{"compound": "ordered RuI2.5Br0.5", "space_group": "Amm2, #38", "method": "r2SCAN+rVV10", "volume [Å3/atom]": 32.0}
{"compound": "AuGaSn", "space_group": "P-1, #2", "method": "r2SCAN", "bare conduction-electron plasma energy E_p [eV]": 5.63, "smallest principal value of unscreened ħω_p [eV]": 4.64, "lowest plasmon energy [eV]": 12.94, "plasmonic quality factor −ε_1/ε_2 at 633 nm": 0.38, "opaque-surface solar absorptance α_sol [%]": 30, "daylight transmission at 10 nm thickness [%]": 12}
{"compound": "CdPaI2F6", "space_group": "Cmmm", "method": "r2SCAN+rVV10", "I 5p orbital occupancy per atom": 5.1, "occupied I 5p band centre relative to E_F [eV]": -2.80, "F 2p orbital occupancy per atom": 5.4, "occupied F 2p band centre relative to E_F [eV]": -5.95}
{"compound": "CaP2Pd2", "space_group": "P4/nmm, #129", "method": "r2SCAN", "mean Bader basin volume V_Bader of Ca [Å3]": 13.2, "mean Bader basin volume V_Bader of Pd [Å3]": 18.3, "mean Bader basin volume V_Bader of P [Å3]": 18.2}
{"compound": "NiPtAg2", "space_group": "P4mm", "method": "r2SCAN", "maximum spin moment within an atomic sphere [μB]": 0.90}
{"compound": "Co2F8PbZn", "space_group": "P2/m, #10", "method": "HSE06", "maximum absolute local magnetic moment on Co (atomic-sphere integration) [μB]": 2.65}
{"compound": "Mn23B6", "space_group": "Fm-3m", "method": "r2SCAN", "principal EFG component V_zz at the B site [×10²¹ V/m²]": -0.46, "η of the EFG at B": 0.77, "magnitude of C_Q(B) [MHz]": 0.447, "maximum boron nuclear quadrupole resonance (NQR) frequency [MHz]": 0.244}
{"compound": "Al2GaZn5", "space_group": "Pbam, #55", "method": "r2SCAN", "distance between nearest zinc atoms [angstrom]": 2.73, "distance between the nearest zinc and aluminum atoms [angstrom]": 2.74, "distance between the nearest gallium and aluminum atoms [angstrom]": 2.78}